TiN/o-Hf0.5Zr0.5O2/TiN stack in short circuit ((001)-oriented Pca2_1 film, Ti-terminated (111) electrodes), N = 8 cation planes, ordered alloy, strained rock-salt TiN fitted to the film, atomically sharp single-domain model, polarization referenced to cubic fluorite, Ta replacing the electrode metal in the plane touching the top interface, polarization directed toward the top interface by TASK on r²SCAN+rVV10 geometries (remark: the same calculation in HSE06 missed its lab check) → conduction-band offset from the electrode Fermi level (P away from the interface) 1.19 eV, n-type SBH (polarization into the interface) 1.62 eV, hole injection barrier at the electrode from which the polarization points away 4.15 eV, φ_Bp at the interface where P points from the film into the electrode 3.72 eV
zero-bias MIM junction of FE Hf0.5Zr0.5O2(001) (Pca2_1) with Ag(111) on both sides, 8 cation layers, ordered cation arrangement, fcc silver pseudomorphic to the film, single ferroelectric domain, abrupt junctions, P relative to centrosymmetric cubic fluorite by PBEsol with a finer k-mesh on r²SCAN+rVV10 geometries (remark: the same calculation in HSE06 missed its lab check) → n-type SBH (polarization into the interface) 2.01 eV, φ_Bp at the interface where P points from the film into the electrode 2.03 eV
shorted MFM stack of RuAl(110)/o-Hf0.5Zr0.5O2(001) (Pca21)/RuAl(110), 8 cation planes thick, ordered alloy, CsCl-type RuAl strained to fit the film, abrupt single-domain model, polarization counted from cubic fluorite, with 1/2 O added and 1/2 H added for each outermost cation at its top interface, polarized away from the top interface by RPBE on r²SCAN+rVV10 geometries (remark: the same calculation in HSE06 missed its lab check) → conduction-band offset from the electrode Fermi level (P away from the interface) 1.44 eV, n-type SBH (polarization into the interface) 1.54 eV, hole injection barrier at the electrode from which the polarization points away 2.72 eV, φ_Bp at the interface where P points from the film into the electrode 2.62 eV
zero-bias MIM junction of FE Hf0.5Zr0.5O2(001) (Pca2_1) with Mo(110) on both sides, 8 cation planes thick, ordered alloy, bcc Mo strained to fit the film, single domain, polarization counted from cubic fluorite, with Si in place of all the outermost cations at its top interface, polarized toward the top interface by RPBE on r²SCAN+rVV10 geometries (remark: the same calculation in HSE06 missed its lab check; an interface reacted) → n-type SBH (polarization into the interface) 0.82 eV
wurtzite-phase Al0.75Y0.25N (0001) layer between two grounded Zr-terminated ZrB2 (0001) contacts, film thickness: 8 cation planes, alloy order: zigzag minority-cation chains, electrodes: AlB2-type ZrB2 strained to the film, interfaces: abrupt, single domain by RPBE on r²SCAN+rVV10 geometries (remark: the same calculation in HSE06 missed its lab check; the electrode is strained by up to 5.6%; carriers spilled into the film in r2SCAN+rVV10, so barriers and fields reflect a pinned band edge, not the interface) → conduction-band offset from the electrode Fermi level (P away from the interface) -0.72 eV, n-type SBH (polarization into the interface) 1.28 eV, hole injection barrier at the electrode from which the polarization points away 3.56 eV, φ_Bp at the interface where P points from the film into the electrode 1.56 eV
wurtzite Al0.67Sc0.33N(0001) capacitor with short-circuited Mo(110) electrodes, 8 cation planes thick, ordered alloy with zigzag chains of the rarer cation, bcc Mo strained to fit the film, abrupt single-domain model, with W in place of the metal of the electrode's first plane at its top interface, polarized toward the top interface by r²SCAN+rVV10 (remark: the same calculation in HSE06 missed its lab check) → conduction-band offset from the electrode Fermi level (P away from the interface) 1.09 eV, n-type SBH (polarization into the interface) 1.50 eV, hole injection barrier at the electrode from which the polarization points away 2.27 eV, φ_Bp at the interface where P points from the film into the electrode 1.85 eV
a shorted capacitor of polar (Pca21) Hf0.5Zr0.5O2 (001) between N-ended ZrN(111) electrodes, 8 cation planes thick, ordered alloy, rock-salt ZrN strained to fit the film, abrupt single-domain model, polarization counted from cubic fluorite by HSE06 band edges on the r²SCAN+rVV10 line-up (remark: this method missed its lab check; the electrode is strained by up to 6.7%; an electrode reconstructed) → conduction-band offset from the electrode Fermi level (P away from the interface) 1.10 eV, n-type SBH (polarization into the interface) 1.59 eV, hole injection barrier at the electrode from which the polarization points away 4.70 eV, φ_Bp at the interface where P points from the film into the electrode 4.21 eV
a shorted capacitor of monoclinic (P21/c) HfO2 (001) between O-ended IrO2(100) electrodes, 8 cation planes thick, clamped to the polar phase's lattice, twofold axis a along the polar phase's long axis, rutile IrO2 strained to fit the film, abrupt single-domain model by LDA on r²SCAN+rVV10 geometries (remark: the same calculation in HSE06 missed its lab check; the electrode is strained by up to 5.1%; an electrode reconstructed) → mean electron SBH of the two contacts 2.17 eV, hole barrier height averaged over both interfaces 1.78 eV
a shorted capacitor of wurtzite Al0.67Sc0.33N (0001) between Ti-ended TiN(111) electrodes, 8 cation planes thick, ordered alloy with zigzag chains of the rarer cation, rock-salt TiN strained to fit the film, single domain, with Mg in place of all the outermost cations at its top interface, polarized away from the top interface by r²SCAN+rVV10 (remark: the same calculation in HSE06 missed its lab check; the electrode is strained by up to 5.6%) → conduction-band offset from the electrode Fermi level (P away from the interface) 1.62 eV, n-type SBH (polarization into the interface) 1.75 eV, hole injection barrier at the electrode from which the polarization points away 1.71 eV, φ_Bp at the interface where P points from the film into the electrode 1.58 eV
a shorted capacitor of tetragonal (P4mm) PbTiO3 (001) between Ru(0001) electrodes, 11 cation planes thick, ending in TiO2, hcp Ru strained to fit the film, abrupt single-domain model by PBEsol on r²SCAN+rVV10 geometries (remark: the same calculation in HSE06 missed its lab check; a band edge is near the Fermi level in r2SCAN+rVV10, so carriers may spill into the film; electrons in the film probably pin an interface's barrier) → conduction-band offset from the electrode Fermi level (P away from the interface) 0.15 eV, n-type SBH (polarization into the interface) 0.02 eV, hole injection barrier at the electrode from which the polarization points away 1.54 eV, φ_Bp at the interface where P points from the film into the electrode 1.67 eV
zero-bias MIM junction of FE HfO2(111) (Pca2_1) with Co(0001) on both sides, 6 cation layers thick, hcp Co strained to match the film, abrupt interfaces, single domain, polarization relative to cubic fluorite by LDA on r²SCAN+rVV10 geometries (remark: the same calculation in HSE06 missed its lab check; an electrode reconstructed) → conduction-band offset from the electrode Fermi level (P away from the interface) 1.65 eV, n-type SBH (polarization into the interface) 1.73 eV, hole injection barrier at the electrode from which the polarization points away 2.64 eV, φ_Bp at the interface where P points from the film into the electrode 2.56 eV
wurtzite Al0.86B0.14N(0001) capacitor with short-circuited Al(111) electrodes, 8-cation-layer monodomain film, zigzag-chain ordering of the minority cation, abrupt interfaces, face-centered cubic aluminum strained to match by RPBE on r²SCAN+rVV10 geometries (remark: the same calculation in HSE06 missed its lab check; the electrode is strained by up to 5.2%; an electrode reconstructed) → conduction-band offset from the electrode Fermi level (P away from the interface) 2.34 eV, n-type SBH (polarization into the interface) 2.37 eV, hole injection barrier at the electrode from which the polarization points away 2.23 eV, φ_Bp at the interface where P points from the film into the electrode 2.20 eV
zero-bias MIM junction of FE ZrO2(111) (Pca2_1) with Ru(0001) on both sides, 6 cation planes thick, hcp Ru strained to fit the film, abrupt single-domain model, polarization counted from cubic fluorite, with 1/2 F added for each outermost cation at its top interface, polarized toward the top interface by r²SCAN+rVV10 (remark: the same calculation in HSE06 missed its lab check; rough, as the potential in the film isn't linear; the film became distorted at an interface) → conduction-band offset from the electrode Fermi level (P away from the interface) 1.75 eV, n-type SBH (polarization into the interface) 1.96 eV, hole injection barrier at the electrode from which the polarization points away 2.72 eV, φ_Bp at the interface where P points from the film into the electrode 2.51 eV
a shorted capacitor of polar (Pca21) Hf0.5Zr0.5O2 (001) between Si-ended CoSi2(001) electrodes, 8 cation planes thick, ordered alloy, fluorite-type CoSi2 strained to fit the film, abrupt single-domain model, polarization counted from cubic fluorite, with 1/2 H added for each outermost cation at its top interface, polarized toward the top interface by LDA on r²SCAN+rVV10 geometries (remark: the same calculation in HSE06 missed its lab check; the electrode is strained by up to 5.1%) → conduction-band offset from the electrode Fermi level (P away from the interface) 1.14 eV, n-type SBH (polarization into the interface) 0.79 eV, hole injection barrier at the electrode from which the polarization points away 2.82 eV, φ_Bp at the interface where P points from the film into the electrode 3.17 eV
a shorted capacitor of polar (Pca21) Hf0.5Zr0.5O2 (001) between O-ended IrO2(100) electrodes, 8 cation planes thick, ordered alloy, rutile IrO2 strained to fit the film, abrupt single-domain model, polarization counted from cubic fluorite, with 1 O added for each outermost cation at its top interface, polarized toward the top interface by TASK on r²SCAN+rVV10 geometries (remark: the same calculation in HSE06 missed its lab check; carriers spilled into the film in r2SCAN+rVV10, so barriers and fields reflect a pinned band edge, not the interface) → conduction-band offset from the electrode Fermi level (P away from the interface) 4.36 eV, n-type SBH (polarization into the interface) 5.85 eV, hole injection barrier at the electrode from which the polarization points away 1.02 eV, φ_Bp at the interface where P points from the film into the electrode -0.46 eV
a shorted capacitor of polar (Pca21) HfO2 (001) between LaO-ended LaNiO3(001) electrodes, 8 cation planes thick, cubic perovskite LaNiO3 strained to fit the film, abrupt single-domain model, polarization counted from cubic fluorite by r²SCAN+rVV10 (remark: the same calculation in HSE06 missed its lab check; the electrode is strained by up to 6.6%; an electrode reconstructed) → conduction-band offset from the electrode Fermi level (P away from the interface) 3.29 eV, n-type SBH (polarization into the interface) 2.95 eV, hole injection barrier at the electrode from which the polarization points away 1.63 eV, φ_Bp at the interface where P points from the film into the electrode 1.98 eV